Simulation summary

Q: What does LAK on r2SCAN geometries give for a Ga atom (bonded to 4 O; 3.41 Å from the defect) at an O vacancy (charge +2; the missing O was bonded to 1 In, 1 Ga and 1 Zn; nearest metals In at 2.4 Å, Zn at 2.5 Å, Ga at 3.0 Å, Ga at 3.4 Å and Zn at 3.8 Å) in amorphous InGaZnO4 of low density (4.75 g/cm³) (remark: such values missed their lab check; a learned potential made the glass; includes a lasting rearrangement of the glass)?
A: The C_Q (e²qQ/h) of ⁷¹Ga is 27.8 MHz.